Simulation summary

Crystal	Space group	System	observed	Method	Formation energy [eV/atom]
α-trititanium pentoxide	-	-	Ti3O5 (α): formation enthalpy = -2460.5 kJ/mol, or -3.1877 eV/atom (298 K)	r²SCAN	-3.23
Ag$_{5}$Pt$_{3}$	#166	-	-	r²SCAN	-0.05
α-tin	-	-	formation enthalpy = -2.09 kJ/mol (grey, 298 K, relative to white Sn)	r2SCAN+rVV10	0.00
MnTaSi	#189	-	-	r²SCAN	-0.56
tantalum digermanide	#180	-	-	PBEsol	-0.32
InMgTb	#189	-	-	r²SCAN	-0.53
Nb$_{4}$Ba$_{3}$O$_{12}$	#229	-	-	HSE06	-2.92
AgYSrS$_{3}$	#12	-	-	r2SCAN+rVV10	-1.89
GdLa$_{2}$O$_{3}$	#164	-	-	r²SCAN	-3.04
Ag2HgSiSe4	I-42m	-	-	r²SCAN	-0.32
Bi$_{4}$Se$_{2}$S	#166	-	-	r2SCAN+D4	-0.31
CuLaSi	#194	-	-	r2SCAN+rVV10	-0.67
AuLiO$_{2}$	#98	-	-	r²SCAN	-1.00
Y$_{5}$AsSe$_{4}$	#71	-	-	r2SCAN+rVV10	-2.02
strontium aluminate	#4	spin polarisation off	SrAl2O4 (P21): formation enthalpy = -554.98 kcal/mol (298 K)	r2SCAN+rVV10	-3.36
La2PtCu3	Fmmm	-	-	r²SCAN	-0.51
Au$_{7}$Pd$_{2}$	#162	-	-	r²SCAN	-0.06
Y2SCl2	R-3m	-	-	r2SCAN+D4	-2.39
kyawthuite (bismuth antimonate)	-	-	-	r2SCANh	-1.50
Ag2MgSiTe4	I-42m	-	-	r2SCAN+rVV10	-0.29
Sc$_{5}$Gd$_{3}$O$_{12}$	#230	-	-	r²SCAN	-3.72
GaZn$_{2}$Pt	#194	-	-	r²SCAN	-0.47
hafnium lead carbide MAX phase	-	-	-	r²SCAN	-0.73
kagome-staircase nickel orthovanadate	-	-	-	r2SCAN+U	-1.90